Calculated properties

PBEsol ΔSCF on r2SCAN+rVV10 geometries run on bare NiAl(110), Mo atom (bonded to 5 Cl, and to Ni of the surface) of intact adsorbed MoCl5, coverage 1.08 per nm² (remark: its lab check passed, but had no case like this; may be in another magnetic state; its calibration, in a metal, may not carry over; about the mean of a spin-split line; less sure for a transition metal in a compound) finished: core-level Mo 3d5/2 binding energy (from the Fermi level, calibrated to one measured line) = 228.01 eV
r2SCAN ΔSCF on r2SCAN+rVV10 geometries run on clean Mo(110), surface Mo atom (bonded to 10 Mo, and to Cl of the adsorbate; level with the adsorbate-free surface's top heavy atom; one of 8 alike) beside reacted MoCl5 (split into ClMo (on Mo) and 4 × Cl (on Mo)), at a coverage of 0.89/nm² (remark: its lab check passed, but had no case like this; other products may be lower) finished: core-level Mo 3d5/2 binding energy (from the Fermi level, calibrated to one measured line) = 227.63 eV, core-level Mo 3d5/2 binding-energy shift (relative to the substrate's own line) = -0.27 eV, initial-state part of the Mo 3d5/2 shift (relative to the substrate's own line) = -0.16 eV, final-state (screening) part of the Mo 3d5/2 shift (relative to the substrate's own line) = -0.11 eV
PBEsol ΔSCF on r2SCAN+rVV10 geometries run on bare Si(100) p(2×2) surface with tilted dimers, Mo atom (in Cl2MoO; bonded to O and 2 Cl, and to Si of the surface) of reacted MoOCl4 (split into Cl2MoO (on Si) and 2 × Cl (on Si)), at a coverage of 0.85/nm² (remark: its lab check passed, but had no case like this; its calibration, in a metal, may not carry over; other products may be lower; less sure, as electrons probably drifted into a level that the hole pulls down; less sure for a transition metal in a compound) finished: core-level Mo 3d5/2 binding energy (from the vacuum level of the adsorbate-free surface, calibrated to one measured line) = 234.02 eV
PBEsol ΔSCF on r2SCAN+rVV10 geometries run on non-crystalline SiO2 carrying 4.1 OH per nm² of surface, Mo atom (in C8H25MoN4; bonded to 4 N, and to 2 O of the surface) of reacted Mo(NMe2)4 (turned into C8H25MoN4 (with H from the slab, on O)), at a coverage of 0.69/nm² (remark: its lab check passed, but had no case like this; one small patch, and a learned potential made the glass; the surface is metastable, as it has a lower form; its calibration, in a metal, may not carry over; other products may be lower; less sure for a transition metal in a compound) finished: core-level Mo 3d5/2 binding energy (from the vacuum level of the adsorbate-free surface, calibrated to one measured line) = 233.55 eV